Computed values

bare (101) surface of anatase TiO2, C atom (in C4F6; bonded to 2 F and 2 C; one of 2 alike) of reacted hexafluorobutadiene (rearranged), θ = 0.86 nm⁻² / r2SCAN on r2SCAN+rVV10 geometries (remark: other products may be lower) / Bader charge of C (ground state): 1.31 e / Bader charge of C (with the core hole, counting its charge): 0.33 e / adsorbate's gain of Bader electrons with the core hole (which overstates the charge transfer): 0.06 / range of the initial-state C 1s shifts over the like atoms (highest less lowest): 0.17 eV
OH-terminated m-ZrO2(-111) (4.5 bridging OH nm⁻²), C atom (bonded to O, and to Zr of the surface) of intact adsorbed CO, θ = 0.75 nm⁻² / r2SCAN on r2SCAN+rVV10 geometries / Bader charge of C (ground state): 1.12 e
bare monoclinic HfO2(001), C atom (in C3H9Si; bonded to 3 H and Si; one of 3 alike) of reacted SiMe3(NHSiMe3) (split into C3H10NSi (on Hf) and C3H9Si (on O)), coverage 0.95 per nm² / r2SCAN on r2SCAN+rVV10 geometries (remark: the surface is metastable, as it has a lower form; other products may be lower) / Bader charge of C (ground state): -0.80 e / Bader charge of C (with the core hole, counting its charge): -1.44 e / adsorbate's gain of Bader electrons with the core hole (which overstates the charge transfer): 0.12 / range of the initial-state C 1s shifts over the like atoms (highest less lowest): 0.39 eV
adsorbate-free Cu(111), C atom (bonded to H and 2 C, and to Cu of the surface; one of 3 alike) of intact adsorbed (1,3-cyclohexadiene)(methylcyclopentadienyl)iridium, θ = 0.67 nm⁻² / r2SCAN on r2SCAN+rVV10 geometries (remark: partly dissociated, with a bond stretched by over 18%) / Bader charge of C (ground state): -0.12 e / Bader charge of C (with the core hole, counting its charge): -1.23 e / adsorbate's gain of Bader electrons with the core hole (which overstates the charge transfer): 0.79 / range of the initial-state C 1s shifts over the like atoms (highest less lowest): 0.36 eV
bare 4H-SiC(11-20), C atom (bonded to H and 2 C, and to Si of the surface; one of 2 alike) of intact adsorbed aniline, θ = 0.93 nm⁻² / r2SCAN on r2SCAN+rVV10 geometries / Bader charge of C (ground state): -0.63 e / Bader charge of C (with the core hole, counting its charge): -1.34 e / adsorbate's gain of Bader electrons with the core hole (which overstates the charge transfer): 0.41 / range of the initial-state C 1s shifts over the like atoms (highest less lowest): 0.10 eV
bare Pt(111), C atom (in C6H18N3Si; bonded to 3 H and N; C-N 1.45 Å) of reacted SiH(NMe2)3 (split into C6H18N3Si (on Pt) and H (on Pt)), coverage 0.94 per nm² / r2SCAN on r2SCAN+rVV10 geometries (remark: other products may be lower) / Bader charge of C (ground state): 0.41 e
adsorbate-free Co(0001), C atom (bonded to H and 2 C) of intact adsorbed PhSH, θ = 1.19 nm⁻² / r2SCAN on r2SCAN+rVV10 geometries (remark: at best metastable, as a reacted form is lower) / Bader charge of C (ground state): -0.23 e / Bader charge of C (with the core hole, counting its charge): -1.24 e / adsorbate's gain of Bader electrons with the core hole (which overstates the charge transfer): 0.87
hexagonal La2O3(0001) hydroxylated to 10.0 OH groups/nm², C atom (in C5H7O2; bonded to 3 H and C; one of 2 alike) of reacted acetylacetone (enol) (split into C5H7O2 (on La) and H (on O)), θ = 0.83 nm⁻² / r2SCAN on r2SCAN+rVV10 geometries (remark: one of several forms of this termination; the surface is metastable, as it has a lower form; other products may be lower) / Bader charge of C (ground state): -0.04 e / range of the initial-state C 1s shifts over the like atoms (highest less lowest): 0.12 eV
bare diamond(100), with symmetric dimers (2×1), surface C atom (bonded to 3 C, and to O of the adsorbate; 0.1 Å above the adsorbate-free surface's top heavy atom) beside intact adsorbed acetic acid, θ = 0.99 nm⁻² / r2SCAN on r2SCAN+rVV10 geometries (remark: a lower magnetic state wasn't used; at best metastable, as a reacted form is lower) / Bader charge of C (ground state): 0.52 e / Bader charge of C (with the core hole, counting its charge): -0.48 e
OH-terminated α-cristobalite SiO2(101) bearing 4.9 single Si–OH groups per square nanometer, C atom (in C4H10AlO3; bonded to 3 H and C) of the adsorbed product of the step O-AlEt2* + O3 → O-AlEt(CH2CH2-OOOH)* (earlier: AlEt3 monomer binds at O-H and loses Et as C2H6), θ = 0.61 nm⁻² / r2SCAN on r2SCAN+rVV10 geometries (remark: the product may have lower forms) / Bader charge of C (ground state): 0.02 e / Bader charge of C (with the core hole, counting its charge): -1.09 e / adsorbate's gain of Bader electrons with the core hole (which overstates the charge transfer): 0.07
Ge(100)-(2×1):H,OH with one of each on every dimer and all OH along the same edge of the row, C atom (in C6H18N3Ti; bonded to 3 H and N; one of 6 alike) of the adsorbed product of the step O-H* + Ti(NMe2)4 → O-Ti(NMe2)3* + HNMe2, θ = 0.78 nm⁻² / r2SCAN on r2SCAN+rVV10 geometries (remark: the product may have lower forms) / Bader charge of C (ground state): 0.36 e / Bader charge of C (with the core hole, counting its charge): -0.77 e / adsorbate's gain of Bader electrons with the core hole (which overstates the charge transfer): 0.11 / range of the initial-state C 1s shifts over the like atoms (highest less lowest): 0.37 eV
Si(100)-(2×1), with one H on each dimer atom, C atom (in C4H12N2Sb; bonded to 3 H and N; one of 4 alike) of the adsorbed product of the step Si-H* + Sb(NMe2)3 → Si-Sb(NMe2)2* + HNMe2, coverage 0.85 per nm² / r2SCAN on r2SCAN+rVV10 geometries (remark: the product may have lower forms; less sure, as electrons probably drifted into a level that the hole pulls down) / Bader charge of C (with the core hole, counting its charge): -0.75 e / adsorbate's gain of Bader electrons with the core hole (which overstates the charge transfer): 0.21
GaAs(110) (clean surface), C atom (bonded to 2 H, C and Al, and to Ga of the surface) of intact adsorbed AlEt3, θ = 0.74 nm⁻² / r2SCAN on r2SCAN+rVV10 geometries (remark: partly dissociated, with a bond stretched by over 18%) / Bader charge of C (ground state): -0.53 e / Bader charge of C (with the core hole, counting its charge): -1.33 e / adsorbate's gain of Bader electrons with the core hole (which overstates the charge transfer): 0.37
amorphous Al2O3 surface at a coverage of 7.2 OH per nm², C atom (bonded to 2 C and Si) of intact adsorbed SiPh(OMe)3, θ = 0.45 nm⁻² / r2SCAN on r2SCAN+rVV10 geometries (remark: one small patch, and a learned potential made the glass; the surface is metastable, as it has a lower form) / Bader charge of C (ground state): -0.75 e / Bader charge of C (with the core hole, counting its charge): -1.50 e / adsorbate's gain of Bader electrons with the core hole (which overstates the charge transfer): 0.08
intermetallic Ru2Al3 [No. 139], V_Ru–C complex, 4 Ru and 1 Al neighbouring C, after migration of one Al from its own sublattice to that of Ru / DFT-r2SCAN / Bader charge of C: -1.03 e / Bader volume of C: 10.3 Å³
bare (0001) β-Si3N4, C atom (in C2H7Si; bonded to 3 H and Si; one of 2 alike) of reacted SiHMe3 (split into C2H7Si (on N and Si) and CH3 (on Si)), θ = 0.67 nm⁻² / r2SCAN on r2SCAN+rVV10 geometries (remark: the surface is metastable, as it has a lower form; other products may be lower) / Bader charge of C (ground state): -0.81 e / Bader charge of C (with the core hole, counting its charge): -1.43 e / adsorbate's gain of Bader electrons with the core hole (which overstates the charge transfer): 0.17 / range of the initial-state C 1s shifts over the like atoms (highest less lowest): 0.23 eV
bare Pd(111), C atom (bonded to O and Mo; one of 3 alike) of intact adsorbed Mo(CO)6, coverage 0.95 per nm² / r2SCAN on r2SCAN+rVV10 geometries (remark: at best metastable, as a reacted form is lower) / Bader charge of C (ground state): 0.93 e / Bader charge of C (with the core hole, counting its charge): 0.29 e / adsorbate's gain of Bader electrons with the core hole (which overstates the charge transfer): 0.90 / range of the initial-state C 1s shifts over the like atoms (highest less lowest): 0.11 eV
bare cubic TaN(100), distorted, C atom (bonded to H, 2 C and Zr; one of 5 alike) of intact adsorbed ZrCp(NMe2)3, coverage 0.65 per nm² / r2SCAN on r2SCAN+rVV10 geometries (remark: the thin slab distorts; the surface is metastable, as it has a lower form; the hole is probably overscreened in this small cell; a charge-transfer final state, so the main line may lie higher) / Bader charge of C (with the core hole, counting its charge): -1.31 e / adsorbate's gain of Bader electrons with the core hole (which overstates the charge transfer): 0.92
amorphous InGaZnO4 surface at a coverage of 6.9 OH per nm², C atom (in C12H29N3Ta; bonded to 2 H, N and C; one of 4 alike) of the adsorbed product of the step O-H* + Ta(NtBu)(NEt2)3 → O-Ta(NtBu)(NEt2)2* + HNEt2, θ = 0.86 nm⁻² / r2SCAN on r2SCAN+rVV10 geometries (remark: one small patch, and a learned potential made the glass; the surface is metastable, as it has a lower form; the product may have lower forms) / Bader charge of C (ground state): 0.33 e / Bader charge of C (with the core hole, counting its charge): -0.76 e / adsorbate's gain of Bader electrons with the core hole (which overstates the charge transfer): 0.16 / range of the initial-state C 1s shifts over the like atoms (highest less lowest): 0.37 eV
AlN(10-10) (clean surface), C atom (bonded to 2 F and C, and to N of the surface) of intact adsorbed hexafluorobutadiene, θ = 1.08 nm⁻² / r2SCAN on r2SCAN+rVV10 geometries (remark: at best metastable, as a reacted form is lower) / Bader charge of C (ground state): 1.49 e / Bader charge of C (with the core hole, counting its charge): 0.49 e / adsorbate's gain of Bader electrons with the core hole (which overstates the charge transfer): 0.74
(110) surface of tungsten with a 2×1 superstructure of oxygen in threefold hollows at half-monolayer coverage, C atom (in C2H6N; bonded to 3 H and N; one of 2 alike) of the adsorbed product of the step Hf(NMe2)4 → Hf(NMe2)3* + NMe2*, θ = 0.88 nm⁻² / r2SCAN on r2SCAN+rVV10 geometries (remark: the product may have lower forms) / Bader charge of C (ground state): 0.32 e / Bader charge of C (with the core hole, counting its charge): -0.78 e / adsorbate's gain of Bader electrons with the core hole (which overstates the charge transfer): 0.50 / range of the initial-state C 1s shifts over the like atoms (highest less lowest): 0.17 eV
Ru(0001)-(2×2) with 0.25 ML of O in hcp sites, C atom (bonded to 3 H and Si; one of 3 alike) of intact adsorbed SiMe3(OH), θ = 0.99 nm⁻² / r2SCAN on r2SCAN+rVV10 geometries (remark: the hole is probably overscreened in this small cell) / Bader charge of C (with the core hole, counting its charge): -1.44 e / adsorbate's gain of Bader electrons with the core hole (which overstates the charge transfer): 0.22
bare C54-TiSi2(001), C atom (bonded to 3 H and N; one of 8 alike) of intact adsorbed Zr(NMe2)4, coverage 0.64 per nm² / r2SCAN on r2SCAN+rVV10 geometries (remark: the thin slab distorts; the surface is metastable, as it has a lower form; a bond of the surface opens) / Bader charge of C (ground state): 0.25 e / Bader charge of C (with the core hole, counting its charge): -0.81 e / adsorbate's gain of Bader electrons with the core hole (which overstates the charge transfer): 0.51 / range of the initial-state C 1s shifts over the like atoms (highest less lowest): 0.17 eV
GaN(10-10) (clean surface), C atom (bonded to O and Mo; one of 5 alike) of intact adsorbed Mo(CO)6, θ = 1.01 nm⁻² / r2SCAN on r2SCAN+rVV10 geometries / Bader charge of C (ground state): 0.74 e / range of the initial-state C 1s shifts over the like atoms (highest less lowest): 0.37 eV